DFT results

| formula | space group | case | method | remark | result |
|---|---|---|---|---|---|
| tetragonal HfNb2N | P4/nmm | - | DFT (r2SCAN) | - | heat of formation -0.90 eV/atom |
| Pb7Se6Te | R3m | - | TASK | - | conduction-band effective mass 0.56 m_0 |
| half-Heusler NbRhSn | - | - | GW (G0W0 from r2SCAN) | - | calculated E_g (direct) 1.527 eV |
| tetragonal HfSn3O8 | P-4m2 | uniaxially strained by -1% along [001] | HSE06+BSE | - | RI at 589 nm (incl. excitons) 1.968 |
| trigonal MgY2S3 | P-3m1 | - | hybrid DFT (HSE06) | - | near-Fermi-level density of states (DOS, window half-width ≈ 0.2 eV) 0.215 states/eV per atom |
| cubic Ti3Ru | Pm-3n | - | PET-OMAD-S (machine-learned potential) | doubtful: the cell is unstable against strain in DFT | polycrystalline shear modulus in the Voigt-Reuss-Hill approximation 14.25 GPa; E_Hill 41.38 GPa; elastic stiffness constant C11 161.8 GPa; elastic stiffness constant C12 135.2 GPa; elastic stiffness constant C44 14.93 GPa; Poisson's ratio (Hill) 0.452 |
| rhombohedral Zr2GaC | R-3m | - | vdW-DF3-opt1 | - | near-Fermi-level density of states (DOS, window half-width ≈ 0.2 eV) 0.357 states/eV per atom; mean magnitude of the group velocity on the Fermi surface 4.997 10⁵ m/s |
| cubic Ba2ZnSeO6 | Fm-3m | - | MACE-MPA-0+D3(BJ) (machine-learned potential) | - | polycrystalline shear modulus in the Voigt-Reuss-Hill approximation 54.43 GPa; E_Hill 141.8 GPa; elastic stiffness constant C11 152.9 GPa; elastic stiffness constant C12 103.4 GPa; elastic stiffness constant C44 91.47 GPa; Poisson's ratio (Hill) 0.303 |
| rhombohedral Ba2GaAl | R3m | +3% (0001) biaxial strain | DFT (r2SCAN) | without LO-TO splitting | ω_max(Γ) 267 cm⁻¹ |
| rhombohedral Au3TaSeTe3 | R3m | - | DFT (PBEsol) | - | Debye temperature from elastic wave velocities 152.4 K |
| hexagonal TaGe2 | P6222 | at 20 GPa | HSE12s | - | lowest optical phonon frequency at Γ (imaginary shown as negative) 78.69 cm⁻¹ |
| monoclinic TiW2NbC2 | Pm | cell parameters taken from TiTa2NbC2 | r2SCAN+rVV10 | - | near-Fermi-level density of states (DOS, window half-width ≈ 0.2 eV) 0.377 states/eV per atom |